{"formula": "MgZn2SeTe2", "sg": "#44", "case": "(100) surface plane, slab thickness = 8.5 Å", "xc": "PBE0@PBE", "conduction band minimum below the vacuum level [eV]": 2.80}
{"formula": "NiZnAl4", "sg": "I422", "xc": "MACE-MPA-0 (machine-learned potential)", "stiffness matrix element C44 [GPa]": 35.54}
{"formula": "W6C5", "sg": "C2/m", "case": "(110) surface, 13.1 Å film", "xc": "DFT (PBE)", "remark": "doubtful: it includes the strain energy of another functional's geometry", "surface energy [J/m^2]": 2.19}
{"formula": "NaMoO2", "sg": "#166", "xc": "DFT (PBEsol)", "volume per atom [Å^3/atom]": 10.2}
{"formula": "ZrGeO4", "sg": "#12", "case": "(100) surface plane, slab thickness = 16.9 Å", "xc": "HSE06@PBE", "calculated smallest direct gap [eV]": 5.463}
{"formula": "Sn2GeSi9", "sg": "P31m", "xc": "DFT (PBEsol)", "remark": "doubtful: the gap is so narrow that the bands may be crossed or inverted", "calculated energy band gap [eV]": 0.07}
{"formula": "Ta3NbV2N6", "sg": "P3", "xc": "WC", "N(E) within ~0.4 eV of E_F [states/eV per atom]": 0.205}
{"formula": "La3Y3Ta2O14", "sg": "#6", "xc": "r2SCAN meta-GGA", "directionally averaged hole effective mass (harmonic mean) [m0]": 1.992}
{"formula": "gamma-Ag5Zn8", "case": "Mg(Zn) (12-fold site), 1 of 16 replaced", "xc": "DFT (PBEsol)", "remark": "doubtful: the k-mesh, or the interpolation on it, may be too coarse", "N(E) within ~0.4 eV of E_F [states/eV per atom]": 0.197}
{"formula": "RuCuAl2", "sg": "#38", "xc": "DFT (PBE)", "N(E) within ~0.4 eV of E_F [states/eV per atom]": 0.326}
{"formula": "YSc2N3", "sg": "#71", "xc": "DFT (PBEsol)", "volume per atom [Å^3/atom]": 12.2}
{"formula": "Mg3Cd2BeZn2S8", "sg": "#35", "xc": "DFT (PBE)", "remark": "doubtful: it includes the strain energy of another functional's geometry", "mixing energy relative to Mg3Cd2Zn3S8 and Mg3Cd2Be3S8 in the Cmm2 structure [meV per atom]": -5.319}
{"formula": "ScBi2SbTe6", "case": "Pb(Bi) (site 2 of 2) in a sheet, 1 of 4 replaced", "xc": "WC", "calculated maximum bandgap in the neighbourhood of the Fermi energy [eV]": 0.849, "calculated gap between the highest occupied and lowest unoccupied levels [eV]": 0.000}
{"formula": "HgPBr", "sg": "Cm", "case": "sheet, 5 layers", "xc": "PBE+D3(BJ)", "average nearest-neighbor distance [Å]": 2.386, "separation of the outermost nuclei along the surface normal [Å]": 23.06, "average interlayer distance d [Å]": 5.135}
{"formula": "RuCoAl2", "sg": "P4/mmm", "case": "(110) surface, 8.2 Å film", "xc": "DFT (PBEsol)", "surface energy [J/m^2]": 2.49}
{"formula": "GaAs", "case": "(110)-oriented film, with a thickness of about 10 Å", "xc": "DFT-LDA", "E_vac − E_VBM [eV]": 5.17}
{"formula": "Sb4Se3Te3", "sg": "#6", "case": "two-dimensional crystal, 2 ML", "xc": "r2SCAN+D3(BJ)", "E_vac − E_VBM [eV]": 4.79}
{"formula": "MoSSe", "sg": "#12", "xc": "PBE+D3(BJ)", "volume per atom [Å^3/atom]": 18.5}
{"formula": "MgZnO2", "sg": "#12", "case": "(010) surface plane, slab thickness = 7.5 Å", "xc": "PW91", "conduction band minimum below the vacuum level [eV]": 3.50}
{"formula": "HfTi7Si8", "sg": "Pm", "xc": "r2SCAN+D3(BJ)", "N(E) within ~0.4 eV of E_F [states/eV per atom]": 0.363}
{"formula": "W3Ge2Si4", "sg": "Fmm2", "xc": "PET-OMAD-S (machine-learned potential)", "minimum optical phonon frequency ω_min at the Γ point (imaginary modes negative) [cm-1]": 126.9}
{"formula": "WMoS2Te2", "sg": "Cm", "case": "Sb substituting for Mo, 1 in 6", "xc": "PET-OMat-S+D3(BJ) (machine-learned potential)", "substitutional energy [eV]": 3.85}
{"formula": "Hg2SO4", "sg": "#13", "case": "V(Hg)^0, 28-site supercell", "xc": "r2SCAN+D3(BJ)", "largest displacement of a host atom [Å]": 0.594}
{"formula": "BeSiCTe", "sg": "R3m", "case": "sheet, 1 layer", "xc": "PBE+D3(BJ)", "cleavage energy E_cl [J/m^2]": 0.64}
{"formula": "Al2NP", "sg": "#156", "case": "(11-20) surface plane, slab thickness = 10.5 Å", "xc": "revPBE+D3(BJ)", "remark": "doubtful: it includes the strain energy of another functional's geometry", "surface energy [J/m^2]": 0.73}
{"formula": "rock salt YBi", "sg": "#225", "case": "(110) surface plane, slab thickness = 13.2 Å", "xc": "vdW-DF-cx", "surface energy [J/m^2]": 1.19}
{"formula": "WMoO6", "sg": "#99", "case": "V(O)^0 (next to 1 Mo), 32-atom host supercell, chemical potentials taken from the elemental phases", "xc": "optB88-vdW", "remark": "doubtful: it includes the strain energy of another functional's geometry", "defect formation enthalpy ΔH_f [eV]": 3.04}
{"formula": "wurtzite MgTe", "sg": "P63mc", "case": "neutral Mg vacancy, 36-atom cell, Te-rich", "xc": "PBE+D3(BJ)", "remark": "doubtful: it includes the strain energy of another functional's geometry", "defect formation enthalpy ΔH_f [eV]": 2.60}
{"formula": "HfSiO4", "sg": "#216", "case": "(110) surface plane, slab thickness = 11.6 Å", "xc": "MACE-MPA-0 (machine-learned potential)", "surface energy [J/m^2]": 1.43}
{"formula": "ZrCuSi2", "sg": "#129", "case": "Ge(Si) (4-fold site), -1% biaxial strain in the (001) plane (indexed on the ordered cell), 1 in 16", "xc": "DFT (PBE)", "N(E) within ~0.4 eV of E_F [states/eV per atom]": 0.344}
{"formula": "Rb2Hf2O5", "sg": "#123", "case": "V(Hf)^0, 36-site supercell", "xc": "DFT (PBEsol)", "remark": "doubtful: the moment doesn't fit the electron count, so bands are partly filled on this k-mesh", "net spin magnetic moment per cell [μ_B]": 3.778, "maximum atom-resolved spin moment [μ_B]": 0.460}
{"formula": "Al2CS", "sg": "R3m", "case": "(11-20) surface, 5.2 Å film", "xc": "PET-MAD-S 1.6+D3(BJ) (machine-learned potential)", "surface energy [J/m^2]": 1.58}